Computed values

## non-crystalline Si3N4 with 4.3 surface NH2 and 4.3 surface NH per square nanometer, reaction N-H* + Ru(EtCp)(dmpd) → N-Ru(dmpd)* + EtCpH (Ru(EtCp)(dmpd) = (2,4-dimethylpentadienyl)(ethylcyclopentadienyl)ruthenium) at a full inhibitor layer of acetylacetone (enol) (bound by Hacac + NH2* → C5H7O2* + NH3; 3.4 per nm²), 10 Pa gas pressure, 1.16 nm² cell
transition-state theory on r²SCAN+rVV10 results
remark: not checked against measurements; from a constrained structure, not a true saddle; its edge-sharing tetrahedra may be unusually reactive; one patch of a glass that a learned potential made; the final products' energy is unknown; the slab has a lower form; with estimated vibrations
log10 of the net rate per site in s⁻¹ at 150 °C, ignoring competing reactions: -106.3
log10 of the net rate per site in s⁻¹ at 250 °C, ignoring competing reactions: -86.5
log10 of the net rate per site in s⁻¹ at 350 °C, ignoring competing reactions: -73.0